Computed values

## Zn2Al (P-3m1), (11-20) surface
DFT (r2SCAN) results
surface formation energy: 0.82 J m-2

## Co3IrO12Sr4 (No. 229)
DFT (r2SCAN) results
crystallographic density Dx: 6.52 g/cc
energy relative to competing phases: 81 meV/atom
atomization energy per atom: 5.07 eV per atom
electronic density of states at the Fermi level N(EF): 0.18 per eV per atom

## aluminum oxide (No. 148)
hybrid DFT (HSE06) results
theoretical electronic band gap: 4.15 eV
measured: Al2O3 (α, R-3c): band gap = 8.7 eV (single crystal)

## (101)-oriented AuCs2H2 surface (No. 139)
r2SCAN+rVV10 results
workfunction: 1.86 eV

## O8V7 (No. 121)
DFT (r2SCAN) results
bulk modulus B0: 166 GPa

## BeCuGeN4P (No. 82)
DFT (r2SCAN) results
electronic contribution to the dielectric constant from r2SCAN: 5.74

## K3TlTaO3F3 (I4mm)
r2SCAN+rVV10 results
bulk modulus B0: 62 GPa

## cuprous phosphide (No. 194)
r2SCAN+rVV10 results
heat of formation: 0.02 eV per atom
measured: Cu3P (P63cm): formation enthalpy = -32 kcal/mol

## Li2MgSe4Sn (No. 39)
r2SCAN+rVV10 results
net spin moment: 0.00 μB/atom

## (40-1)-oriented C3Cr2Th2 surface (No. 12), non-spin-polarized
DFT (PBEsol) results
workfunction: 3.31 eV

## CuLaTe2 (No. 14)
an optimally tuned hybrid (PBE-based, with a spin-orbit correction) results
theoretical difference between the minimum direct gap and the fundamental gap with the optimally tuned hybrid functional: 0.00 eV

## Ba3CsO13RbRhTa3 (No. 63)
r2SCAN+rVV10 results
rigidity modulus: 65 GPa
modulus of elasticity in tension: 162 GPa

## (10-10)-oriented CSW surface (No. 186)
DFT (r2SCAN) results
surface formation energy: 2.13 J m-2

## HgIn2Se3S (R-3m)
r2SCAN+rVV10 results
rigidity modulus: 18 GPa
modulus of elasticity in tension: 50 GPa

## (001)-oriented BaScSeSn2Y surface (No. 59)
r2SCAN+rVV10 results
workfunction: 1.53 eV

## O3PtSr (No. 62)
r2SCAN+rVV10 results
atomic volume: 12.4 Å³ per atom

## CaCoSi2 (Cmcm), (010) surface, no spin
DFT (r2SCAN) results
surface formation energy: 1.19 J m-2

## ordered GaSb0.75As0.25 (No. 186)
the study of doping limits (r2SCAN+rVV10, against HSE06's band edges) results
p-type doping limit above the VBM: -1.02 eV
EC − EF at the n-type doping limit: -0.25 eV

## GeTeS (P21/c), (100) surface
r2SCAN+rVV10 results
ionization energy: 5.70 eV

## CrN2Ti (No. 141), H interstitial
DFT (r2SCAN) results
H binding energy (one added atom): -2.44 eV
volume occupied by a single inserted H atom: 4.4 Å^3
change in total magnetization of the cell upon insertion of one H atom: -0.07 Bohr magnetons

## AlO3Sb (No. 148)
hybrid DFT (HSE06) results
theoretical minimum direct band gap: 4.70 eV

## Ga3MgP5Sn (No. 1)
hybrid DFT (HSE06) results
theoretical electronic band gap: 2.03 eV

## ZnTiN2 (Pmc21)
DFT (r2SCAN) results
heat of formation: -1.06 eV per atom

## MnPaRu2 (No. 166)
DFT (r2SCAN) results
net spin moment: 1.13 μB/atom